Simulation summary

RPBE//rev-vdW-DF2 predicts that the reaction AlH2(Cp)* → AlH(Cp)* + H* on Al-terminated γ-TiAl(110) (remark: this method puts whole depositions too far uphill; a bond is so stretched that an adsorbate may be little more than its pieces) has a ΔE_rxn (species adsorbed separately) of -0.32 eV. optB88-vdW//rev-vdW-DF2 predicts that SiHF* dissociation to SiF* + H* at the (111) surface of rhodium (remark: not checked against measurements) has a ΔE_rxn (species adsorbed separately) of -0.82 eV. RPBE//rev-vdW-DF2 predicts that the reaction chd* → cyclo[CH2CHCHCHCHCH]* + H* on Ru/Si-terminated CsCl-type RuSi(110) (chd: 1,3-cyclohexadiene) (remark: not checked against measurements) has a ΔE_rxn (species adsorbed separately) of 0.33 eV. ωB97M-V//r2SCAN+rVV10 predicts that the reaction N-H* + MoO2Br2 → N-MoOBr2(OH)* on amorphous Si₃N₄ surface with 4.3 NH₂ nm⁻² and 4.3 NH nm⁻² (surface cell area 1.16 nm²) (remark: not checked against measurements; its edge-sharing tetrahedra may be unusually reactive; one patch of a glass that a learned potential made; the product is barely a minimum; the slab has a lower form) has an E(adsorbed products) − E(separated reactants) of -0.68 eV. optB88-vdW//rev-vdW-DF2 gives SiBr₃CH₃* → SiBr₂CH₃* + Br* on Si-terminated TiSi(210) (b < c < a) (remark: not checked against measurements) a ΔE_rxn (species adsorbed separately) of -1.64 eV. rev-vdW-DF2 predicts that the reaction SiCl* → Cl* + Si* on Si-terminated HfSi(210) (axes b < c < a) (remark: not checked against measurements) has a ΔE_rxn (species adsorbed separately) of -0.46 eV. ωB97M-V//r2SCAN+rVV10 gives the reaction Mo(CO)6 → Mo(CO)5* + CO at a full inhibitor layer of butyltrihydroxysilane (bound by Si(nBu)(OH)3 + H* → SiC4H11O2* + H2O; 2.8 per nm²), less one molecule per cell, on a-SiO₂ (4.1 OH/nm²) (surface cell area 1.45 nm²) (remark: not checked against measurements; one patch of a glass that a learned potential made; the separated products may be too high; the slab has a lower form) an energy of the separated products relative to the separated reactants of 0.30 eV. r2SCAN+rVV10 gives the reaction O-H* + MoO2Cl2 → O-MoO2Cl* + HCl at a full inhibitor layer of butylamine (bound by BuNH2 + OH* → C4H10N* + H2O; 3.6 per nm²) on a-Al₂O₃ (7.2 OH/nm²) (surface cell area 1.11 nm²) (remark: not checked against measurements; one patch of a glass that a learned potential made; the slab has a lower form) an E(adsorbed products) − E(separated reactants) of -0.44 eV. r2SCAN on r2SCAN+rVV10 geometries predicts that the reaction Si-H + HF → Si-F + H2 of one molecule with one Si-H bond in a-SiCN:H with 21 at.% H (modeled as Si₄₆N₃₂C₂₆H₂₈) (at one 1.49 Å bond picked as typical, with the attacked Si bonded to H at 1.49, N at 1.81, C at 1.94 and C at 2.13 Å, and the leaving H to 1 Si) (remark: the same calculation in r2SCAN+rVV10 missed its lab check on reaction energies; the glass is a bond-switching model; this glass's gap and easiest reactions may be those of defects) has a net reaction energy (zero at infinitely separated molecule and glass, byproduct evolved as free gas, exothermic negative) of -1.47 eV. rev-vdW-DF2 predicts that AlI₃* → AlI₂* + I* on Al/Ir-terminated IrAl(110) (remark: this method puts whole depositions too far uphill) has a ΔE_rxn (species adsorbed separately) of -0.03 eV. RPBE//rev-vdW-DF2 predicts that the reaction BC* → B* + C* on Al-terminated θ-CuAl2(001) (remark: not checked against measurements) has a ΔE_rxn (species adsorbed separately) of 0.45 eV. optB88-vdW//rev-vdW-DF2 predicts that CH₃CHCH* → CH₃CCH* + H* on the Si-terminated TaSi₂(10-12) surface (remark: not checked against measurements) has a ΔE_rxn (species adsorbed separately) of -0.02 eV.